{"compound": "CN2OTe2", "space_group": "P212121", "method": "N12-SX", "energy at which optical absorption first reaches 10 per micrometre [eV]": 1.236, "reflectance R at λ = 589 nm [%]": 37.57, "refractive index at 589 nm": 3.016, "optical constant k at λ = 589 nm": 1.788, "refractive index at 193 nm": 2.095, "optical constant k at λ = 193 nm": 1.045}
{"compound": "orthorhombic CaB4O7", "space_group": "Cmcm", "system": "+3.6% biaxial strain in the (001) plane", "method": "r²SCAN", "electron effective mass [mₑ]": 0.75}
{"compound": "mu-Ni6Nb7", "system": "+1% uniaxial strain along [1-100]", "method": "PBEsol", "electronic density of states near the Fermi level (within about 0.4 eV) [states/eV per atom]": 1.025, "energy relative to the unstrained structure [meV per atom]": 1.021, "uniaxial stress (tension positive) [GPa]": 2.623}
{"compound": "W2Hf2C3", "space_group": "C2/m", "method": "r²SCAN", "enthalpy of formation [eV atom⁻¹]": -0.7}